DFT results

| compound | space group | case | theory | remark | top optical phonon [cm⁻¹] |
|---|---|---|---|---|---|
| rhombohedral BeHg₃SeTe₃ | R3m | - | PET-OMat-S (machine-learned potential) | without LO-TO splitting | 449 |
| tetragonal Ga₄BAs₅ | I4̄m2 | uniaxial [100] strain of +2%, laterally clamped | CHGNet 0.3.0 (machine-learned potential) | without LO-TO splitting | 335 |
| Ba2YAlO5 | Imma | - | DFT (PBEsol) | without LO-TO splitting | 773 |
| monoclinic Nb₁₀CoRh intermetallic | C2/m | (100) plane strained biaxially by +3%, remaining dimensions unchanged | DFT (PBEsol) | without LO-TO splitting | 230 |
| monoclinic Zn₂HgSbI₃ | Pm | - | DFT (r2SCAN) | without LO-TO splitting | 222 |
| hexagonal BaPdSn intermetallic | P6₃/mmc | - | DFT (PBEsol) | without LO-TO splitting | 184 |
| hexagonal ordered Si₀.₅Sn₀.₅ | P6₃mc | (0001) biaxial strain, ε = -1% | GFN1-xTB (tight binding) | without LO-TO splitting | 366 |
| rhombohedral ordered In₀.₂₅Al₀.₇₅P₀.₅As₀.₅ | R3m | under 4 GPa pressure | DFT (r2SCAN) | without LO-TO splitting | 478 |